Computed values

- BaMnSbF in P4/nmm: r2SCAN+rVV10 magnitude of the spin contribution to the manganese magnetic moment in the presence of SOC 4.17 Bohr magnetons
- Ba5Si2N6 in P212121: r2SCAN meta-GGA maximum thickness-shear-mode (TSM) coupling coefficient k² 3.2 %, largest effective transverse piezoelectric coefficient of a clamped film 0.60 C/m², maximum thin-film energy harvesting figure of merit 1.9 GPa